DFT results

Fr4RbBr5(010) slab [Immm], film thickness 14.5 Å / sX-LDA / ionization potential (IP) 6.38 eV